1. TaNbW2Co12 [P3m1], neutral W vacancy (site 1 of 2), 48-atom cell: r²SCAN spin polarisation near the Fermi level -42.89 %, largest spin moment on one atom 1.371 μB
2. Sc2CoGa [Fm-3m, no. 225], neutral Sc antisite on the Ga site (ScGa), 32-atom cell: r²SCAN (remark: not the ground state) spin polarisation near the Fermi level -6.07 %, net spin moment of the cell 6.511 μB, largest spin moment on one atom 1.647 μB
3. RhPd4Ni4 [I4/mmm, no. 139], (1 1 0) face, 11.2 Å film: WC (remark: doubtful) spin polarisation near the Fermi level -63.16 %
4. Co3Al2Si [P4/mmm], (110) surface, 3.9 Å film: r²SCAN (remark: doubtful) spin polarisation near the Fermi level -23.28 %
5. D03 Fe3Ga [Fm-3m, no. 225], Pt on the Fe site (PtFe) (next to 4 Fe and 4 Ga), 1 in 24: r²SCAN spin polarisation near the Fermi level -50.40 %, net spin moment of the cell 58.89 μB, largest spin moment on one atom 2.824 μB
6. CsCl-type VRu, Mn on the vanadium site (Mn_V), 25% Mn: r²SCAN spin polarisation near the Fermi level 51.33 %, net spin moment of the cell 5.307 μB, largest spin moment on one atom 3.637 μB
7. CrFeIr2 [Pmm2, no. 25], neutral Cr vacancy defect (VCr), 32-atom cell: r²SCAN (remark: doubtful) spin polarisation near the Fermi level 13.71 %, net spin moment of the cell 21.9 μB, largest spin moment on one atom 2.751 μB
8. Heusler NbCo2Al [Fm-3m], neutral H interstitial, 32-atom cell: HSE (remark: doubtful: the average over energy may be far from the value at the Fermi level itself, and can even change the other way) spin polarisation near the Fermi level 37.84 %
9. Cu3Au-type MnPt3: r2SCAN+rVV10 (remark: doubtful) spin polarisation near the Fermi level 13.22 %
10. Hf4Co2CuRh [P4/mmm]: r²SCAN spin polarisation near the Fermi level 18.58 %, largest spin moment on one atom 1.553 μB, energy of mixing from Hf2CoRh and Hf2CoCu in the P4/mmm structure -44.34 meV/atom
11. NiCu [Pnma, no. 62], (1 0 0) face, 10.5 Å film: r²SCAN (remark: doubtful) spin polarisation near the Fermi level -61.99 %
12. Sc4FeIn3 [P4/mmm, no. 123]: r²SCAN (remark: doubtful) spin polarisation near the Fermi level -36.66 %
13. 4Hb-tantalum diselenide, vanadium on the Ta site (site 2 of 2), 25% V: optB86b-vdW (remark: doubtful) spin polarisation near the Fermi level -9.80 %, net spin moment of the cell 0.737 μB
14. MoFe2Pt3 [P4/mmm, no. 123], (1 1 0) face, 3.8 Å film: GGA-PBEsol spin polarisation near the Fermi level -37.00 %, largest spin moment on one atom 3.081 μB
15. CuNiO2, thin film exposing the (100) face, about 7 Å thick (on the ordered crystal's own axes), with Ag for the outermost Cu: GGA-PBEsol (remark: doubtful) spin polarisation near the Fermi level -54.62 %
16. GdPt2Ge2 [P4/nmm, no. 129], (1 0 0) face, 4.3 Å film: HSE spin polarisation near the Fermi level 6.31 %, largest spin moment on one atom 7.061 μB